Calculated properties

amorphous In-Zn mixed oxide with a molar In-to-Zn ratio of 5:1, In atom (neighbours O at 2.13, 2.18, 2.18, 2.18, 2.19 and 2.29 Å; nearest metal In at 3.09 Å; 4.64 Å from the defect) at an O vacancy with one H 2.5 Å away (charge 0; as H on metal; the missing O was bonded to 3 In and 1 Zn; the metals nearest to the vacant site are In at 2.0 Å, In at 2.4 Å, In at 2.5 Å, In at 2.5 Å and Zn at 3.7 Å) by r²SCAN (remark: not checked against measurements; a learned potential made the glass; it may ionize in a larger cell; this method's Ga and In couplings were 30 to 70% too small in two measured radicals; the isotropic part lacks core polarization; this form is never the stable one in HSE06) => isotropic part of the ¹¹⁵In hyperfine tensor 72.0 MHz, ¹¹⁵In HFCC (smallest-magnitude principal component) 70.6 MHz, ¹¹⁵In HFCC (intermediate-magnitude principal component) 71.3 MHz, ¹¹⁵In hyperfine coupling tensor principal component (largest in magnitude) 74.0 MHz
amorphous InGaZnO_x (In/Ga/Zn molar ratio 2/1/3), In atom (neighbours O at 2.10, 2.12, 2.19, 2.22, 2.22 and 2.29 Å; nearest metal Zn at 2.97 Å; 5.39 Å from the defect) at an O vacancy holding one H (charge 0; as H on metal; the missing O was bonded to 1 In and 2 Zn; nearest metals Zn at 1.9 Å, In at 2.2 Å, Zn at 2.2 Å, In at 2.8 Å and Zn at 3.1 Å) by LAK on r²SCAN geometries (remark: not checked against measurements; a learned potential made the glass; it may ionize in a larger cell; the isotropic part lacks core polarization; this form is never the stable one in HSE06) => isotropic part of the ¹¹⁵In hyperfine tensor 68.5 MHz, ¹¹⁵In HFCC (smallest-magnitude principal component) 65.5 MHz, ¹¹⁵In HFCC (intermediate-magnitude principal component) 65.8 MHz, ¹¹⁵In hyperfine coupling tensor principal component (largest in magnitude) 74.1 MHz
amorphous In-Ga mixed oxide with a molar In-to-Ga ratio of 1:2, In atom (neighbours O at 2.05, 2.09, 2.11 and 2.11 Å; nearest metal Ga at 3.18 Å; 4.82 Å from the defect) at an O vacancy holding one H (charge 0; as H on metal; the missing O was bonded to 1 In and 2 Ga; nearest metals Ga at 1.8 Å, In at 2.2 Å, Ga at 2.3 Å, Ga at 3.3 Å and Ga at 3.7 Å) by LAK on r²SCAN geometries (remark: not checked against measurements; a learned potential made the glass; the isotropic part lacks core polarization; this form is never the stable one in HSE06) => isotropic part of the ¹¹⁵In hyperfine tensor 33.0 MHz, ¹¹⁵In HFCC (smallest-magnitude principal component) 19.0 MHz, ¹¹⁵In HFCC (intermediate-magnitude principal component) 22.0 MHz, ¹¹⁵In hyperfine coupling tensor principal component (largest in magnitude) 59.0 MHz
amorphous InGaZnO_x (In/Ga/Zn molar ratio 2/1/1), In atom (neighbours O at 2.11, 2.17, 2.17, 2.18 and 2.21 Å; nearest metal Ga at 3.11 Å; 2.64 Å from the defect) at an O vacancy with one H 3.4 Å away (charge 0; as H on metal; the missing O was bonded to 3 In and 1 Zn; the metals nearest to the vacant site are Ga at 1.7 Å, In at 1.8 Å, In at 2.3 Å, Zn at 2.9 Å and In at 3.6 Å) by HSE06 on r²SCAN geometries (remark: not checked against measurements; a learned potential made the glass; this method's Ga and In couplings were 30 to 70% too small in two measured radicals; the isotropic part lacks core polarization; this form is never the stable one in HSE06) => isotropic part of the ¹¹⁵In hyperfine tensor 125 MHz, ¹¹⁵In HFCC (smallest-magnitude principal component) 121 MHz, ¹¹⁵In HFCC (intermediate-magnitude principal component) 121 MHz, ¹¹⁵In hyperfine coupling tensor principal component (largest in magnitude) 133 MHz
amorphous InGaZnO_x (In/Ga/Zn molar ratio 1/3/6), In atom (neighbours O at 2.12, 2.17, 2.19 and 2.52 Å; nearest metal Zn at 3.09 Å; 2.81 Å from the defect) with the most spin in its sphere at an O vacancy holding one H (charge 0; as H on metal; the missing O was bonded to 1 In, 1 Ga and 2 Zn; nearest metals Ga at 1.9 Å, Zn at 2.0 Å, Zn at 2.3 Å, In at 2.8 Å and Ga at 3.6 Å) by LAK on r²SCAN geometries (remark: not checked against measurements; a learned potential made the glass; it may ionize in a larger cell; the isotropic part lacks core polarization; this form is never the stable one in HSE06) => isotropic part of the ¹¹⁵In hyperfine tensor 6101 MHz, ¹¹⁵In HFCC (smallest-magnitude principal component) 6031 MHz, ¹¹⁵In HFCC (intermediate-magnitude principal component) 6033 MHz, ¹¹⁵In hyperfine coupling tensor principal component (largest in magnitude) 6238 MHz
amorphous In-Ga-Zn oxide (In:Ga:Zn = 1:1:2), In atom (neighbours O at 2.12, 2.12, 2.31 and 2.32 Å; nearest metal Zn at 3.01 Å; 1.96 Å from the defect) with the most spin in its sphere at an O vacancy holding one H (charge 0; as H on metal; the missing O was bonded to 2 In and 2 Zn; nearest metals In at 2.0 Å, Zn at 2.1 Å, In at 2.2 Å, Zn at 2.2 Å and Zn at 3.5 Å) by LAK on r²SCAN geometries (remark: not checked against measurements; a learned potential made the glass; the isotropic part lacks core polarization; this form is never the stable one in HSE06) => isotropic part of the ¹¹⁵In hyperfine tensor 6120 MHz, ¹¹⁵In HFCC (smallest-magnitude principal component) 6015 MHz, ¹¹⁵In HFCC (intermediate-magnitude principal component) 6017 MHz, ¹¹⁵In hyperfine coupling tensor principal component (largest in magnitude) 6327 MHz
a-InGaZnO4 (low density, 4.75 g/cc), In atom (neighbours O at 2.11, 2.12, 2.15, 2.16 and 2.21 Å; nearest metal Ga at 3.00 Å; 5.48 Å from the defect) at an O vacancy holding one H (charge 0; as H on metal; the missing O was bonded to 2 In and 1 Zn; nearest metals In at 1.6 Å, Zn at 2.4 Å, In at 2.4 Å, Ga at 3.0 Å and In at 3.7 Å) by LAK on r²SCAN geometries (remark: not checked against measurements; a learned potential made the glass; it may ionize in a larger cell; the isotropic part lacks core polarization; this form is never the stable one in HSE06) => isotropic part of the ¹¹⁵In hyperfine tensor 155 MHz, ¹¹⁵In HFCC (smallest-magnitude principal component) 151 MHz, ¹¹⁵In HFCC (intermediate-magnitude principal component) 151 MHz, ¹¹⁵In hyperfine coupling tensor principal component (largest in magnitude) 162 MHz
amorphous In-Ga mixed oxide with a molar In-to-Ga ratio of 1:1, In atom (neighbours O at 2.13, 2.17, 2.25 and 2.34 Å; nearest metal Ga at 3.32 Å; 3.38 Å from the defect) with the most spin in its sphere at an O vacancy holding one H (charge 0; as H on metal; the missing O was bonded to 1 In and 2 Ga; nearest metals In at 2.1 Å, Ga at 2.1 Å, Ga at 2.2 Å, Ga at 3.1 Å and In at 3.4 Å) by LAK on r²SCAN geometries (remark: not checked against measurements; a learned potential made the glass; the isotropic part lacks core polarization; this form is never the stable one in HSE06) => isotropic part of the ¹¹⁵In hyperfine tensor 6119 MHz, ¹¹⁵In HFCC (smallest-magnitude principal component) 6024 MHz, ¹¹⁵In HFCC (intermediate-magnitude principal component) 6031 MHz, ¹¹⁵In hyperfine coupling tensor principal component (largest in magnitude) 6301 MHz
amorphous In-Ga mixed oxide with a molar In-to-Ga ratio of 2:1, In atom (neighbours O at 2.07, 2.11 and 2.14 Å; nearest metal Ga at 3.01 Å; 2.21 Å from the defect) with the most spin in its sphere at an O vacancy holding one H (charge 0; as H on metal; the missing O was bonded to 2 In and 2 Ga; nearest metals Ga at 1.9 Å, Ga at 2.1 Å, In at 2.2 Å, In at 2.6 Å and Ga at 3.4 Å) by r²SCAN (remark: not checked against measurements; a learned potential made the glass; the structure isn't a minimum in HSE06; it may ionize in a larger cell; this method's Ga and In couplings were 30 to 70% too small in two measured radicals; the isotropic part lacks core polarization; this form is never the stable one in HSE06) => isotropic part of the ¹¹⁵In hyperfine tensor 4619 MHz, ¹¹⁵In HFCC (smallest-magnitude principal component) 4543 MHz, ¹¹⁵In HFCC (intermediate-magnitude principal component) 4546 MHz, ¹¹⁵In hyperfine coupling tensor principal component (largest in magnitude) 4769 MHz
amorphous In-Zn oxide (In:Zn = 1:2), In atom (neighbours O at 2.08, 2.09, 2.22 and 2.27 Å; nearest metal Zn at 2.97 Å; 1.92 Å from the defect) with the most spin in its sphere at an O vacancy with one H 3.9 Å away (charge 0; as H on metal; the missing O was bonded to 1 In and 3 Zn; the metals nearest to the vacant site are In at 1.9 Å, Zn at 1.9 Å, In at 2.4 Å, In at 2.6 Å and Zn at 3.2 Å) by LAK on r²SCAN geometries (remark: not checked against measurements; a learned potential made the glass; it may ionize in a larger cell; the isotropic part lacks core polarization; this form is never the stable one in HSE06) => isotropic part of the ¹¹⁵In hyperfine tensor 1737 MHz, ¹¹⁵In HFCC (smallest-magnitude principal component) 1682 MHz, ¹¹⁵In HFCC (intermediate-magnitude principal component) 1690 MHz, ¹¹⁵In hyperfine coupling tensor principal component (largest in magnitude) 1839 MHz
amorphous In-Ga mixed oxide with a molar In-to-Ga ratio of 3:1, In atom (neighbours O at 2.14, 2.14, 2.16, 2.21, 2.22 and 2.25 Å; nearest metal In at 2.99 Å; 2.77 Å from the defect) at an O vacancy with one H 3.9 Å away (charge 0; as H on metal; the missing O was bonded to 1 In and 2 Ga; the metals nearest to the vacant site are Ga at 1.4 Å, In at 2.2 Å, In at 2.5 Å, In at 2.6 Å and In at 3.6 Å) by r²SCAN (remark: not checked against measurements; a learned potential made the glass; this method's Ga and In couplings were 30 to 70% too small in two measured radicals; the isotropic part lacks core polarization; this form is never the stable one in HSE06) => isotropic part of the ¹¹⁵In hyperfine tensor 52.6 MHz, ¹¹⁵In HFCC (smallest-magnitude principal component) 49.6 MHz, ¹¹⁵In HFCC (intermediate-magnitude principal component) 50.2 MHz, ¹¹⁵In hyperfine coupling tensor principal component (largest in magnitude) 58.2 MHz
amorphous InGaZnO_x (In/Ga/Zn molar ratio 1/3/2), In atom (neighbours O at 2.10, 2.19, 2.20 and 2.51 Å; nearest metal Zn at 2.97 Å; 2.39 Å from the defect) with the most spin in its sphere at an O vacancy holding one H (charge 0; as H on metal; the missing O was bonded to 1 In and 2 Ga; nearest metals Ga at 1.8 Å, Ga at 2.0 Å, In at 2.4 Å, Zn at 3.3 Å and In at 3.6 Å) by LAK on r²SCAN geometries (remark: not checked against measurements; a learned potential made the glass; the isotropic part lacks core polarization; this form is never the stable one in HSE06) => isotropic part of the ¹¹⁵In hyperfine tensor 6766 MHz, ¹¹⁵In HFCC (smallest-magnitude principal component) 6675 MHz, ¹¹⁵In HFCC (intermediate-magnitude principal component) 6686 MHz, ¹¹⁵In hyperfine coupling tensor principal component (largest in magnitude) 6937 MHz
amorphous In-Ga-Zn oxide (In:Ga:Zn = 2:3:1), In atom (neighbours O at 2.10, 2.10, 2.13 and 2.17 Å; nearest metal In at 3.25 Å; 2.25 Å from the defect) with the most spin in its sphere at an O vacancy holding one H (charge 0; as H on metal; the missing O was bonded to 2 In and 2 Ga; nearest metals Ga at 2.0 Å, In at 2.1 Å, Ga at 2.2 Å, In at 2.2 Å and Zn at 3.4 Å) by HSE06 on r²SCAN geometries (remark: not checked against measurements; a learned potential made the glass; it may ionize in a larger cell; this method's Ga and In couplings were 30 to 70% too small in two measured radicals; the isotropic part lacks core polarization; this form is never the stable one in HSE06) => isotropic part of the ¹¹⁵In hyperfine tensor 4074 MHz, ¹¹⁵In HFCC (smallest-magnitude principal component) 3995 MHz, ¹¹⁵In HFCC (intermediate-magnitude principal component) 4000 MHz, ¹¹⁵In hyperfine coupling tensor principal component (largest in magnitude) 4226 MHz
amorphous InGaZnO_x (In/Ga/Zn molar ratio 10/1/1), metal with the most spin at an O vacancy (charge +1) by HSE06 on r²SCAN geometries (remark: not checked against measurements; a learned potential made the glass; this method's Ga and In couplings were 30 to 70% too small in two measured radicals; the isotropic part lacks core polarization; such forms are almost never the stable ones; most sites may ionize in a larger cell; some sites ionize in HSE06) => Fermi contact hyperfine constant for ¹¹⁵In, mean of 8 cases where the site is In 3205 MHz, minimum isotropic ¹¹⁵In hyperfine coupling constant among 8 sites where that atom is In 1599 MHz, isotropic ¹¹⁵In HFCC (maximum over 8 sites with In as that atom) 4819 MHz, site-to-site 1σ variation in the isotropic hyperfine coupling of ¹¹⁵In over the 8 sites where that is In 1123 MHz, ¹¹⁵In Fermi-contact hyperfine coupling, mean of the 4 sites with 4 bonded O 2765 MHz